## rhombohedral Ba3Au (11-20) in #166, d_slab = 11.5 Å
MVS results
electronic DOS in a window of about ±0.2 eV centered on the Fermi energy: 1.331 states/eV per atom

## PdTe5 in P2/m, (100) surface, 20.3 Å film
HSE06 results
electronic DOS in a window of about ±0.2 eV centered on the Fermi energy: 0.385 states/eV per atom

## tetragonal Ti4N5 (100) in #87, d_slab = 13.2 Å
r²SCAN results
electronic DOS in a window of about ±0.2 eV centered on the Fermi energy: 0.213 states/eV per atom

## tetragonal HfSn2SiO8 in #119, neutral vacancy on the Si sublattice, 48-site supercell
HSE12 results
computed widest band gap in the vicinity of the Fermi level: 3.407 eV
computed occupied-unoccupied gap: 3.407 eV
net spin magnetic moment per cell: 4 μB
largest single-site spin moment (m_max): 0.781 μB

## trigonal Co2Ni2Cu in #164
PET-OMat-S (machine-learned potential) results
average volume per atom: 11.0 Å³ per atom

## rhombohedral CdInSbS (11-20) in #160, d_slab = 4.4 Å
TM results
conduction band minimum below the vacuum level: 3.33 eV

## cubic Ir7Zn in #225, neutral Zn antisite on the Ir site (next to 12 Ir), 32-site supercell
SCAN+rVV10 results
electronic DOS in a window of about ±0.4 eV centered on the Fermi energy: 0.743 states/eV per atom

## trigonal Zr6IrTe2 in #157, neutral vacancy on the Zr sublattice (14-fold site), 27-site supercell
HSE06 results
electronic DOS in a window of about ±0.4 eV centered on the Fermi energy: 0.555 states/eV per atom